crystal	symmetry	system	functional	remark	result
Pb2Se3TeZn2	Pm	-	GGA-PBEsol	without LO-TO splitting	top optical phonon 211 cm-1
Ag3Ba2In	Cm	-	SG4	-	density of states within about 0.2 eV of the Fermi level 0.598 states/eV per atom
AgPdSc	Cmcm	under +3% shear between [010] and [100]	r²SCAN	-	mean distance to the nearest neighbour 2.793 Å; shortest distance from Ag to its first shell of neighbours 2.795 Å; longest distance from Ag to its first shell of neighbours 3.502 Å
2H-Ge	-	uniaxial strain ∥ [1-100]: +1.5%	rSCAN	-	energy relative to the unstrained cell 2.057 meV/atom; uniaxial stress, positive in tension 2.041 GPa
CGaHf2	R-3m	uniaxial strain ∥ [11-20]: -0.75%	HSE	-	density of states within about 0.2 eV of the Fermi level 0.230 states/eV per atom; mean Fermi velocity 6.625 10⁵ m/s; energy relative to the unstrained cell 0.733 meV/atom; uniaxial stress, positive in tension -1.942 GPa
As2La2O2PdZn	P-4m2	ε_biax = +2.4% in the (110) plane, all other strains zero	MACE-MPA-0 (machine-learned potential)	-	lowest optical phonon at the zone centre (negative if imaginary) 34.87 cm⁻¹
AgCuSe2SiTe2Zn	P1	-	LDA	-	hole mass (harmonic mean over directions) 0.219 m_e; energy of mixing from AgCuZnSiSe4 and AgCuZnSiTe4 in the I-4 structure 11.21 meV/atom
Ir3O8Ti	R-3	-	GGA-PBEsol	-	volume 9.6 Å³/atom